First-principles data

- HP3-silicon disulfide: HSE06@PBE theoretical band gap 4.32 eV
- In3ScAl2N6 in P31m: GGA-PBEsol electron effective mass 0.19 electron masses
- Ti in Im-3m: RPBE density of states within about 0.2 eV of the Fermi level 2.158 states/eV per atom, mean Fermi velocity 3.101 10⁵ m/s
- HgIn<sub>2</sub>As<sub>2</sub>Br<sub>2</sub> in C2: HSE06@PBE theoretical band gap 1.79 eV
- InGaAlAs<sub>3</sub> in Pmm2, +1.5% uniaxial strain along [001], other dimensions held: GGA-PBEsol theoretical band gap 0.35 eV
- PtSnS2Se2 in P3m1: PBE+D3(BJ) volume 21.7 Å³ per atom
- WMoS<sub>4</sub> in P-6m2: r2SCAN+rVV10 volume 18.1 Å³ per atom
- ScNbS3 in R-3: PET-OMAD-S (machine-learned potential) (remark: without LO-TO splitting) highest zone-center phonon 370 cm⁻¹
- RuTiCN in P6<sub>3</sub>mc, at 6 GPa: SCAN density of states within about 0.2 eV of the Fermi level 0.411 states/eV per atom
- tetragonal BaTiO3 in P4mm, +1% biaxial strain in the (001) plane: r²SCAN energy relative to the unstrained cell 2.188 meV/atom, mean in-plane stress, positive in tension 2.771 GPa
- InGaAl4Sb6 in P3m1, trigonal, (0001) plane strained biaxially by +1.6%: GGA-PBE volume 31.9 Å³ per atom
- TiSe<sub>2</sub> (titanium diselenide) in P4<sub>2</sub>/nmc: revTPSS density of states within about 0.2 eV of the Fermi level 0.421 states/eV per atom